Simulation summary

Within r²SCAN, CaMg2AsBi (space group P3m1, no. 156) is found to have a volume of 26.7 Å^3/atom.